Computed values

Formula, Space group, Functional, Result
K₃TiCl₇, No. 8, r²SCAN+rVV10 shifted to the HSE06 gap, principal index of refraction at λ = 589 nm with vibration direction 19° from c 1.84; refractive index n along [010] at λ = 589 nm 1.89; refractive index n at 38° from [100] (λ = 589 nm) 1.90
Na₃Ca₂SbO₆, No. 70, r²SCAN shifted to the HSE06 gap, real part of the refractive index for E ∥ a at 589 nm 1.76; refractive index n along [010] at λ = 589 nm 1.77; index of refraction along c at a wavelength of 589 nm 1.78